O$_{\mathrm{i}}$ diffusion in wurtzite aluminum nitride (path: the lowest for long-range travel within one plane, charge -2) was studied in HSE (remark: not checked against measurements), where its ΔP$_{min}$, lowest principal value of the transition-state elastic dipole tensor less the orientational average of the ground-state one (P > 0 for expansion) equals -1.7 eV, its second-largest eigenvalue of the migration dipole tensor P$_{sad}$ − ⟨P$_{gs}$⟩, ground state averaged over its orientations, positive sign for dilation equals 2.9 eV and its ΔP$_{max}$, largest principal elastic dipole of the transition state after subtracting the orientation-averaged ground-state dipole (positive for dilatation of the crystal) equals 9.3 eV.